Simulation summary

[r2SCAN on HSE06 geometries] polar orthorhombic hafnia in Pca21, No. 29, defect pair of Hf-site Ta and Hf-site Mg (Ta(Hf)–Mg(Hf)), charge -2, spin 1/2, about C1 symmetry, nucleus: Hf with 7 O at 2.05 to 2.25 Å, 3.56 Å from the atom with the most spin (remark: the electron may be partly the host's own): spin density integrated over the atom's Voronoi cell = 0.004 electrons
[DD-PBE0 on HSE06 geometries] 4H-silicon carbide, defect pair of Si-site Mg and C-site F (Mg(Si)–F(C)), 4H polytype, charge 0, spin 1/2, on the hexagonal site of C and the quasi-cubic site of Si, about C1 symmetry, nucleus: Si with 4 C at 1.88 to 1.89 Å, 2.92 Å from the atom with the most spin (remark: this charge is never the stable one): spin density integrated over the atom's Voronoi cell = 0.022 electrons
[DD-PBE0 on HSE06 geometries] HZO in Pc, No. 7, defect pair of a missing O atom and Hf-site Sc (V(O)–Sc(Hf)), polar orthorhombic phase, Hf and Zr in alternate (001) planes, charge 0, spin 1/2, on the O site with 2 Hf and 1 Zr at a mean 2.11 Å, about C1 symmetry, nucleus: Sc with 6 O at 2.11 to 2.29 Å, part of the defect, 3.91 Å from the atom with the most spin: spin density integrated over the atom's Voronoi cell = 0.198 electrons